Simulation summary

Crystal & Space group & System & Method & Remark & Energy of substitution [eV] \\
\hline
Mg3 Si2 & P4/mbm, No. 127 & substitutional Al on the Si site, sublattice concentration 1/16 & PET-MAD-S 1.6 (machine-learned potential) & - & 0.61 \\
Ca2 O7 Ru2 & I41/amd, No. 141 & substitutional Pd on the Ru site, sublattice concentration 1/8 & hybrid DFT (HSE06) & doubtful: the cells may differ in a second way, such as a distortion that only some of them made, so their differences needn't come from the stated change & 1.61 \\
PbSn3Se4 & Cmmm & P substituting for Se (next to 1 Pb and 5 Sn), 1 in 16 & PET-MAD-S 1.6 (machine-learned potential) & - & 1.05 \\
Ir1 Ni3 Sc2 & R-3m, No. 166 & substitutional La on the Sc site, sublattice concentration 1/8 & hybrid DFT (HSE06) & - & 0.79 \\
MgPb5SSe5 & P2/m & As substituting for Se (next to 6 Pb), 1 in 10 & DFT-PBEsol & - & 1.45 \\
ordered In0.5Ga0.5P0.5Sb0.5 & P-4m2, No. 115 & substitutional As on the Sb site (next to 4 Ga), sublattice concentration 1/8 & MACE-MPA-0+D3(BJ) (machine-learned potential) & - & -0.38 \\
Ag1 O4 P1 Zn1 & I-4, No. 82 & substitutional Si on the P site, sublattice concentration 1/5 & vdW-DF-C09 & doubtful: it includes the strain energy of another functional's geometry & 0.02 \\
vysotskite (PdS) & P42/m, No. 84 & substitutional Cl on the S site, sublattice concentration 1/16 & MACE-MPA-0 (machine-learned potential) & - & 0.26 \\